Calculated properties

PET-MAD-S 1.6 (machine-learned potential) run on In6Se5S, sheet, +1% biaxial strain in its plane finished: E_strained − E_unstrained = 1.515 meV per atom, mean in-plane stress (σxx + σyy)/2 (negative in compression) = 0.683 N/m
DFT (PBEsol) run on orthorhombic Ge1 O6 Si2 (space group #21), -1.5% uniaxial strain along [001] finished: E_strained − E_unstrained = 0.802 meV per atom, uniaxial stress (tension positive) = -1.127 GPa
SevenNet-l3i5 (machine-learned potential) run on tetragonal Ni9 Sb1 Sn2 (space group #139), +1.5% uniaxial strain along [100] finished: E_strained − E_unstrained = 0.941 meV per atom, uniaxial stress (tension positive) = 1.575 GPa
r2SCAN meta-GGA run on tetragonal Pb2 S1 Se2 Sn2 Te1 (space group #123), -0.75% biaxial strain in the (100) plane finished: E_strained − E_unstrained = 0.998 meV per atom, average of the two in-plane principal stresses (tension taken as positive) = -0.732 GPa
PET-MAD-S 1.6 (machine-learned potential) run on orthorhombic Ga2 Nb1 Sb2 Sc1 (space group #38), +2.4% biaxial strain in the (001) plane, other dimensions held finished: E_strained − E_unstrained = 15.19 meV per atom, average of the two in-plane principal stresses (tension taken as positive) = 4.754 GPa
MACE-MPA-0 (machine-learned potential) run on Na2H4NiSe2O10 (space group P-1), +2% biaxial strain in the (100) plane, other dimensions held finished: E_strained − E_unstrained = 2.888 meV per atom, average of the two in-plane principal stresses (tension taken as positive) = 1.923 GPa
DFT-LDA run on rhombohedral ordered Ge0.25Si0.75 (space group #160), +1% biaxial strain in the (0001) plane finished: E_strained − E_unstrained = 2.678 meV per atom, average of the two in-plane principal stresses (tension taken as positive) = 2.107 GPa
SevenNet-0 (machine-learned potential) run on CsRbSc2Se4 (space group C2/m), -0.5% uniaxial strain along [001] finished: E_strained − E_unstrained = 0.111 meV per atom, uniaxial stress (tension positive) = -0.242 GPa